According to LAK with a full core hole on r2SCAN geometries, an O atom (neighbours Zn at 2.00 Å (which has 4 O), In at 2.03 Å (6 O), In at 2.09 Å (5 O); 3.78 Å from the defect) at an O vacancy (charge 0; the missing O was bonded to 3 In; nearest metals In at 1.9 Å, In at 2.1 Å, In at 2.4 Å, Ga at 3.3 Å and Ga at 3.6 Å) in low-density a-InGaZnO$_4$ model with ρ = 4.75 g·cm⁻³ (remark: such values missed their lab check; a learned potential made the glass) has a change in oxygen K-edge X-ray absorption onset energy from that of the same atom without the defect of -0.52 eV and an O K-edge NEXAFS centroid shift referenced to the same atom without the defect of 0.38 eV.